Q: What does r2SCAN+rVV10 give for amorphous In2O3-Ga2O3-SnO2-ZnO (molar ratio 43.7:15.1:23.8:17.5) (remark: a learned potential made the glass)?
A: The density is 6.455 g/cm³, the Young's modulus is 112 GPa, the mean coordination of the cations is 5.37, the mean bond length is 2.089 Å and the formation energy is -1.80 eV/atom.

Q: What does r2SCAN+rVV10 give for amorphous Al57Ti37Zr6 oxide (remark: a learned potential made the glass)?
A: The density is 3.635 g/cm³, the Young's modulus is 142 GPa, the mean coordination of the cations is 5.10, the mean bond length is 1.890 Å and the formation energy is -3.27 eV/atom.

Task: estimate the DFT-r2SCAN result for amorphous Fe76B15Zr9 (remark: a learned potential made the glass).
Answer: density 7.311 g/cm³, mean coordination 12.2, mean bond length 2.563 Å and formation energy 0.0203 eV/atom

Task: estimate the r2SCAN+rVV10 result for amorphous SnO2-ZnO-MgO (molar ratio 57:27:16) (remark: a learned potential made the glass).
Answer: density 5.934 g/cm³, Young's modulus 118 GPa, mean coordination of the cations 5.34, mean bond length 2.050 Å and formation energy -1.87 eV/atom

Task: estimate the r2SCAN+rVV10 result for amorphous Si0.78La0.22O0.81N0.72 (remark: a learned potential made the glass).
Answer: density 3.760 g/cm³, Young's modulus 119 GPa, mean coordination of the cations 4.62, mean bond length 1.979 Å and formation energy -2.21 eV/atom

Task: estimate the DFT-r2SCAN result for amorphous Co74Hf18B8 (remark: a learned potential made the glass).
Answer: density 10.41 g/cm³, mean coordination 12.0, mean bond length 2.577 Å and formation energy -0.0614 eV/atom

Q: What does r2SCAN+rVV10 give for amorphous Si54Zn34P12 oxide (remark: a learned potential made the glass)?
A: The density is 3.017 g/cm³, the Young's modulus is 61.4 GPa, the mean coordination of the cations is 4.00, the mean bond length is 1.733 Å and the formation energy is -2.53 eV/atom.

Q: What does DFT-r2SCAN give for amorphous Co73Zr15Ni12 (remark: a learned potential made the glass)?
A: The density is 8.459 g/cm³, the mean coordination is 12.4, the mean bond length is 2.604 Å and the formation energy is -0.0205 eV/atom.

Q: What does r2SCAN+rVV10 give for amorphous Si53Al30La12Ti5 oxide (remark: a learned potential made the glass)?
A: The density is 3.103 g/cm³, the Young's modulus is 79.3 GPa, the mean coordination of the cations is 4.44, the mean bond length is 1.850 Å and the formation energy is -3.15 eV/atom.

Q: What does r2SCAN+rVV10 give for amorphous Zr0.55Si0.37La0.08O1.4N0.37 (remark: a learned potential made the glass)?
A: The density is 4.671 g/cm³, the Young's modulus is 122 GPa, the mean coordination of the cations is 5.52, the mean bond length is 2.069 Å and the formation energy is -2.97 eV/atom.

Task: estimate the r2SCAN+rVV10 result for amorphous Al2O3-SiO2-TiO2-La2O3 (molar ratio 42.6:36.8:16.2:4.4) (remark: a learned potential made the glass).
Answer: density 3.273 g/cm³, Young's modulus 115 GPa, mean coordination of the cations 4.73, mean bond length 1.857 Å and formation energy -3.18 eV/atom

Task: estimate the a learned potential result for amorphous Ga15Ge11Se74.
Answer: density 4.251 g/cm³, number density 33.29 atoms/nm³ and mean coordination 2.599

Q: What does r2SCAN+rVV10 give for amorphous Ta2O5-ZrO2 (molar ratio 40.8:59.2) (remark: a learned potential made the glass)?
A: The density is 6.959 g/cm³, the Young's modulus is 111 GPa, the mean coordination of the cations is 6.04, the mean bond length is 2.038 Å and the formation energy is -3.26 eV/atom.

Q: What does r2SCAN+rVV10 give for amorphous Si69Ca31 oxynitride with 66% N (remark: a learned potential made the glass)?
A: The density is 2.930 g/cm³, the Young's modulus is 136 GPa, the mean coordination of the cations is 4.65, the mean bond length is 2.027 Å and the formation energy is -1.86 eV/atom.

Q: What does DFT-r2SCAN give for amorphous Co57B22Fe12P9 (remark: a learned potential made the glass)?
A: The density is 7.739 g/cm³, the mean coordination is 11.7, the mean bond length is 2.388 Å and the formation energy is -0.0762 eV/atom.

Q: What does r2SCAN+rVV10 give for amorphous In56Mg26Si18 oxide (remark: a learned potential made the glass)?
A: The density is 5.216 g/cm³, the Young's modulus is 101 GPa, the mean coordination of the cations is 5.11, the mean bond length is 2.050 Å and the formation energy is -2.28 eV/atom.

Q: What does r2SCAN+rVV10 give for amorphous Al2O3-SiO2-Li2O-SrO (molar ratio 39:41.2:8.1:11.8) (remark: a learned potential made the glass)?
A: The density is 2.851 g/cm³, the Young's modulus is 89.1 GPa, the mean coordination of the cations is 4.41, the mean bond length is 1.872 Å and the formation energy is -3.10 eV/atom.

Q: What does r2SCAN+rVV10 give for amorphous Se56As31Ge13 (remark: a learned potential made the glass)?
A: The density is 4.327 g/cm³, the Young's modulus is 16.3 GPa, the mean coordination is 2.58, the mean bond length is 2.418 Å and the formation energy is -0.0933 eV/atom.

Task: estimate the r2SCAN+rVV10 result for amorphous Se42S24Ge23Sb11 (remark: a learned potential made the glass).
Answer: density 3.975 g/cm³, Young's modulus 17.3 GPa, mean coordination 2.58, mean bond length 2.389 Å and formation energy -0.220 eV/atom

Q: What does r2SCAN+rVV10 give for amorphous In2O3-MgO-SnO2-ZnO (molar ratio 38.9:29.2:22.2:9.7) (remark: a learned potential made the glass)?
A: The density is 6.161 g/cm³, the Young's modulus is 112 GPa, the mean coordination of the cations is 5.36, the mean bond length is 2.109 Å and the formation energy is -1.95 eV/atom.

Q: What does r2SCAN+rVV10 give for amorphous Al2O3-ZrO2-SiO2 (molar ratio 51.5:28.8:19.7) (remark: a learned potential made the glass)?
A: The density is 3.491 g/cm³, the Young's modulus is 130 GPa, the mean coordination of the cations is 4.75, the mean bond length is 1.861 Å and the formation energy is -3.26 eV/atom.

Q: What does r2SCAN+rVV10 give for amorphous Se45Sb25As18Ge12 (remark: a learned potential made the glass)?
A: The density is 4.973 g/cm³, the Young's modulus is 21.2 GPa, the mean coordination is 2.72, the mean bond length is 2.557 Å and the formation energy is -0.0905 eV/atom.

Q: What does r2SCAN+rVV10 give for amorphous Si52La25Ba23 oxide (remark: a learned potential made the glass)?
A: The density is 4.265 g/cm³, the Young's modulus is 62.0 GPa, the mean coordination of the cations is 5.54, the mean bond length is 2.265 Å and the formation energy is -3.31 eV/atom.

Q: What does r2SCAN+rVV10 give for amorphous Si0.62B0.27Ca0.11O1.3N0.3 (remark: a learned potential made the glass)?
A: The density is 2.338 g/cm³, the Young's modulus is 69.6 GPa, the mean coordination of the cations is 3.92, the mean bond length is 1.729 Å and the formation energy is -2.50 eV/atom.

Task: estimate the r2SCAN+rVV10 result for amorphous Te54Ge27As19 (remark: a learned potential made the glass).
Answer: density 5.287 g/cm³, Young's modulus 22.3 GPa, mean coordination 2.76, mean bond length 2.626 Å and formation energy 0.0658 eV/atom

Q: What does r2SCAN+rVV10 give for amorphous Te53Sb47 (remark: a learned potential made the glass)?
A: The density is 5.901 g/cm³, the Young's modulus is 20.4 GPa, the mean coordination is 2.67, the mean bond length is 2.889 Å and the formation energy is 0.0207 eV/atom.

Task: estimate the r2SCAN+rVV10 result for amorphous Si0.64Al0.28Zr0.08O1.03N0.55 (remark: a learned potential made the glass).
Answer: density 3.090 g/cm³, Young's modulus 146 GPa, mean coordination of the cations 4.29, mean bond length 1.785 Å and formation energy -2.33 eV/atom

Task: estimate the r2SCAN+rVV10 result for amorphous Ti64Ta36 oxide (remark: a learned potential made the glass).
Answer: density 5.620 g/cm³, Young's modulus 107 GPa, mean coordination of the cations 5.71, mean bond length 1.953 Å and formation energy -3.18 eV/atom

Task: estimate the r2SCAN+rVV10 result for amorphous Ta2O5-Bi2O3 (molar ratio 67:33) (remark: a learned potential made the glass).
Answer: density 7.785 g/cm³, Young's modulus 69.0 GPa, mean coordination of the cations 5.69, mean bond length 2.089 Å and formation energy -2.60 eV/atom

Task: estimate the r2SCAN+rVV10 result for amorphous In2O3-SnO2-WO3-SiO2 (molar ratio 23.5:42:22.2:12.3) (remark: a learned potential made the glass).
Answer: density 6.338 g/cm³, Young's modulus 93.8 GPa, mean coordination of the cations 5.48, mean bond length 2.031 Å and formation energy -1.99 eV/atom

Q: What does r2SCAN+rVV10 give for amorphous Ga2O3-SnO2-In2O3-WO3 (molar ratio 69.6:17.4:4.3:8.7) (remark: a learned potential made the glass)?
A: The density is 5.643 g/cm³, the Young's modulus is 115 GPa, the mean coordination of the cations is 4.87, the mean bond length is 1.931 Å and the formation energy is -1.98 eV/atom.

Task: estimate the DFT-r2SCAN result for amorphous Co79B16Si5 (remark: a learned potential made the glass).
Answer: density 8.244 g/cm³, mean coordination 12.2, mean bond length 2.422 Å and formation energy 0.00882 eV/atom